DFT results

crystal & space group & theory & density of states within about 0.2 eV of the Fermi level [states/eV per atom] & spin polarisation near the Fermi level [%] & largest spin moment on one atom [μB] \\
\hline
orthorhombic Mn$_{3}$Bi & Cmcm & GGA-PBEsol & 0.964 & 17.15 & 3.259 \\